Computed values

We ran r2SCAN+rVV10 on the reaction B-O + H2 → B-H + H-O of one molecule with one B-O bond in amorphous Si30B8O72 (borosilicate glass, 4 B : 15 Si) (at one 1.37 Å bond picked for a low transition state, with the attacked B bonded to 3 O, and the leaving O to 1 B and 1 Si at an angle of 124° to the bond, in the product) (remark: the glass is a bond-switching model) and found that its Bader charge of the attacked B is 2.27 e, its Bader charge of the leaving O is -1.45 e, its Bader charge of the molecule's attacking H is -0.64 e and its Bader charge of the transferred H is 0.66 e.

When the reaction B-O + HBr → B-Br + H-O of one molecule with one B-O bond in B/P co-doped amorphous silica (3 B and 2 P per 14 Si, Si28B6P4O75 supercell) (at one 1.38 Å bond picked for a low transition state, with the attacked B bonded to 3 O, and the leaving O to 1 B and 1 Si at an angle of 127° to the bond, in the product) is calculated with r2SCAN+rVV10 (remark: the glass is a bond-switching model), the Bader charge of the attacked B is 2.23 e, the Bader charge of the leaving O is -1.49 e, the Bader charge of the molecule's Br is -0.60 e and the Bader charge of the transferred H is 0.67 e.